First-principles data

- trigonal ScMgAu₂Ga₂ (P3̄m1): r²SCAN real part of the relative permittivity at 633 nm -1.3, ε2 at 633 nm 15